Simulation summary

With DFT-r2SCAN, we obtain for a neutral Mg vacancy (site 3 of 3) in Mg5Se2Te3 [C2/m] (40-atom cell) an average nearest-neighbor outward relaxation at the defect site of 0.068 Å and a maximum host-atom displacement Δr_max of 0.123 Å.
Calculations on a neutral vacancy on the Hf sublattice (VHf) (site 2 of 2) in orthorhombic Hf3ZrO8 [No. 25] (24-atom cell) with DFT-PBEsol yield an average nearest-neighbor outward relaxation at the defect site of 0.136 Å and a maximum host-atom displacement Δr_max of 0.177 Å.
Calculations on neutral antisite Se on the Mn sublattice (SeMn) in monoclinic manganese monoselenide [No. 12] (under +2% of biaxial strain in the (11-20) plane, 36-atom cell) with DFT-PBEsol yield an average nearest-neighbor outward relaxation at the defect site of 0.165 Å and a maximum host-atom displacement Δr_max of 0.215 Å.
With DFT-r2SCAN, we obtain for a neutral vacancy on the Na sublattice (VNa) (site 2 of 2) in monoclinic Na2TaNbO6 [No. 5] (30-atom cell) an average nearest-neighbor outward relaxation at the defect site of -0.032 Å and a maximum host-atom displacement Δr_max of 0.436 Å.
Calculations on a neutral vacancy on the K sublattice (VK) in orthorhombic CsKPdBr4 [No. 47] (28-atom cell) with DFT-PBE yield an average nearest-neighbor outward relaxation at the defect site of 0.096 Å and a maximum host-atom displacement Δr_max of 0.115 Å.
Calculations on neutral antisite Ti on the In sublattice (TiIn) in hexagonal Ti2InC [No. 194] (32-atom cell) with DFT-PBEsol yield an average nearest-neighbor outward relaxation at the defect site of -0.009 Å and a maximum host-atom displacement Δr_max of 0.026 Å.
Calculations on a neutral vacancy on the S sublattice (VS) in zirconium sulfocarbide MAX phase [No. 194] (32-atom cell) with DFT-r2SCAN yield an average nearest-neighbor outward relaxation at the defect site of 0.006 Å and a maximum host-atom displacement Δr_max of 0.027 Å.
With rVV10, we obtain for a neutral S vacancy (site 2 of 4) in Hf3ZrS8 [P-3m1] (36-atom cell) an average nearest-neighbor outward relaxation at the defect site of 0.320 Å and a maximum host-atom displacement Δr_max of 0.341 Å.
Calculations on a neutral vacancy on the Te sublattice (VTe) in cubic Cd4TeSe3 [No. 215] (32-atom cell) with DFT-PBEsol yield an average nearest-neighbor outward relaxation at the defect site of -0.457 Å and a maximum host-atom displacement Δr_max of 0.751 Å.
With DFT-PBEsol, we obtain for a neutral Co-on-Al antisite in B2 CoAl [Pm-3m] (32-atom cell) an average nearest-neighbor outward relaxation at the defect site of -0.011 Å and a maximum host-atom displacement Δr_max of 0.025 Å.
Calculations on neutral antisite Al on the Ni sublattice (AlNi) in cubic GaNi2Al [No. 225] (32-atom cell) with DFT-PBE yield an average nearest-neighbor outward relaxation at the defect site of 0.105 Å and a maximum host-atom displacement Δr_max of 0.115 Å.
Calculations on neutral antisite Se on the S sublattice (SeS) in trigonal InGa3Se3S [No. 156] (32-atom cell) with PBE+D3(BJ) yield an average nearest-neighbor outward relaxation at the defect site of 0.048 Å and a maximum host-atom displacement Δr_max of 0.049 Å.
Calculations on neutral antisite Co on the Ni sublattice (CoNi) in rhombohedral CoNi [No. 166] (32-atom cell) with DFT-r2SCAN yield an average nearest-neighbor outward relaxation at the defect site of -0.002 Å and a maximum host-atom displacement Δr_max of 0.003 Å.
Calculations on a neutral vacancy on the O sublattice (VO) in O3-NaRhO2 (under -3% of biaxial strain in the (0001) plane, 28-atom cell) with DFT-PBEsol yield an average nearest-neighbor outward relaxation at the defect site of -0.083 Å and a maximum host-atom displacement Δr_max of 0.095 Å.
With PBE+D3(BJ), we obtain for neutral antisite Te on the S sublattice (TeS) (site 3 of 6) in trigonal TaW3S6Te2 [No. 156] (36-atom cell) an average nearest-neighbor outward relaxation at the defect site of 0.115 Å and a maximum host-atom displacement Δr_max of 0.156 Å.
Calculations on neutral antisite Si on the Ge sublattice (SiGe) (site 4 of 4) in triclinic SnSiGe2 [No. 1] (32-atom cell) with DFT-PBE yield an average nearest-neighbor outward relaxation at the defect site of -0.046 Å and a maximum host-atom displacement Δr_max of 0.048 Å.
Calculations on a neutral vacancy on the N sublattice (VN) (next to 3 Sn and 1 Zn) in rhombohedral zinc tin nitride [No. 160] (28-atom cell) with DFT-PBE yield an average nearest-neighbor outward relaxation at the defect site of -0.021 Å and a maximum host-atom displacement Δr_max of 0.162 Å.
Calculations on neutral antisite La on the Al sublattice (LaAl) in tetragonal lanthanum aluminium oxide [No. 140] (40-atom cell) with DFT-PBE yield an average nearest-neighbor outward relaxation at the defect site of 0.266 Å and a maximum host-atom displacement Δr_max of 0.362 Å.
Calculations on a neutral vacancy on the Ga sublattice (VGa) (site 3 of 4) in trigonal Ga4Al2N5P [No. 156] (36-atom cell) with DFT-PBE yield an average nearest-neighbor outward relaxation at the defect site of -0.286 Å and a maximum host-atom displacement Δr_max of 0.467 Å.
With DFT-PBEsol, we obtain for a neutral vacancy on the N sublattice (VN) (next to 3 Si) in rhombohedral Zr3Si3N8 [No. 146] (28-atom cell) an average nearest-neighbor outward relaxation at the defect site of 0.017 Å and a maximum host-atom displacement Δr_max of 0.178 Å.
Calculations on a neutral Ge-on-Si antisite in Ge7Si [Amm2] (32-atom cell) with DFT-PBE yield an average nearest-neighbor outward relaxation at the defect site of 0.044 Å and a maximum host-atom displacement Δr_max of 0.046 Å.
Calculations on a neutral vacancy on the Te sublattice (VTe) (site 3 of 3) in trigonal W2SeTe3 [No. 156] (24-atom cell) with rev-vdW-DF2 yield an average nearest-neighbor outward relaxation at the defect site of -0.189 Å and a maximum host-atom displacement Δr_max of 0.239 Å.
Calculations on a neutral Ti vacancy (site 1 of 3) in HfZr2Ti3N6 [P1] (36-atom cell) with DFT-r2SCAN yield an average nearest-neighbor outward relaxation at the defect site of 0.093 Å and a maximum host-atom displacement Δr_max of 0.141 Å.
Calculations on a neutral Ta vacancy in TaWS2Se2 [P3m1] (24-atom cell) with rev-vdW-DF2 yield an average nearest-neighbor outward relaxation at the defect site of 0.047 Å and a maximum host-atom displacement Δr_max of 0.491 Å.
Calculations on neutral antisite Pt on the Ag sublattice (PtAg) in rhombohedral PtAgCu3 [No. 160] (35-atom cell) with DFT-PBE yield an average nearest-neighbor outward relaxation at the defect site of -0.018 Å and a maximum host-atom displacement Δr_max of 0.047 Å.
With DFT-PBEsol, we obtain for a neutral O vacancy (next to 1 Ir and 2 Ti) in TiIrO4 [Cmmm] (24-atom cell) an average nearest-neighbor outward relaxation at the defect site of -0.041 Å and a maximum host-atom displacement Δr_max of 0.517 Å.
Calculations on a neutral vacancy on the Se sublattice (VSe) (site 3 of 4) in orthorhombic TaW3Se8 [No. 25] (24-atom cell) with PBE+D3(BJ) yield an average nearest-neighbor outward relaxation at the defect site of -0.065 Å and a maximum host-atom displacement Δr_max of 0.092 Å.
Calculations on a neutral vacancy on the O sublattice (VO) (site 2 of 4) in monoclinic TiIr3O8 [No. 10] (24-atom cell) with DFT-PBE yield an average nearest-neighbor outward relaxation at the defect site of 0.006 Å and a maximum host-atom displacement Δr_max of 0.148 Å.
With DFT-PBEsol, we obtain for a neutral vacancy on the S sublattice (VS) in B1 calcium monosulfide (32-atom cell) an average nearest-neighbor outward relaxation at the defect site of -0.006 Å and a maximum host-atom displacement Δr_max of 0.006 Å.
Calculations on a neutral W-on-Mo antisite (site 3 of 3) in WMo3Se4Te4 [P3m1] (36-atom cell) with rVV10 yield an average nearest-neighbor outward relaxation at the defect site of 0.001 Å and a maximum host-atom displacement Δr_max of 0.004 Å.
Calculations on neutral antisite Cd on the Sn sublattice (CdSn) in rhombohedral CdSnF6 [No. 148] (under +1.2% of biaxial strain in the (0001) plane, 32-atom cell) with DFT-PBEsol yield an average nearest-neighbor outward relaxation at the defect site of 0.106 Å and a maximum host-atom displacement Δr_max of 0.107 Å.
Calculations on neutral antisite Mg on the Li sublattice (MgLi) in hexagonal Li3Mg3Hg2 [No. 187] (24-atom cell) with DFT-PBEsol yield an average nearest-neighbor outward relaxation at the defect site of 0.026 Å and a maximum host-atom displacement Δr_max of 0.067 Å.